Calculated properties

DFT (PBE) gives ZrHfIn2Si2 in No. 164 (at 8 GPa) a volume of 18 Å³ per atom.
GFN1-xTB (tight binding) gives a sheet of W3MoS7Te an effective mass of electrons of 0.57 m0.
hybrid DFT (HSE06) predicts that titanium dioxide in No. 180 has a calculated band gap of 5.0 eV. In experiments on TiO2 (phase not stated), the band gap is 2.9 eV.
DFT (PBEsol) predicts that nitinol in No. 129 (+3% biaxial strain in the (001) plane, other dimensions held) has a density of states at the Fermi energy of 1.426 states/eV per atom, an average vF of 1.878 10⁵ m/s and an E_strain of 23.68 meV/atom.
rev-vdW-DF2 gives Ga2NP in No. 187 (on the lattice of Al2NP) (remark: doubtful) a density of states within about 0.2 eV of the Fermi energy of 0.074 states/eV per atom.
DFT (PBE) predicts that Pt2HfSeTe5 in No. 156 (remark: doubtful: it includes the strain energy of another functional's geometry) has an E_f of -0.5 eV atom⁻¹.
DFT (PBEsol) predicts that Al5PtCo in No. 8 (on the lattice of CoNiAl5) has a ⟨dNN⟩ of 2.499 Å and a ⟨d⟩ from the Pt site to its 12 NNs of 2.722 Å.
DFT (PBEsol) gives NbPF in No. 65 a density of states within about 0.2 eV of the Fermi energy of 0.453 states/eV per atom.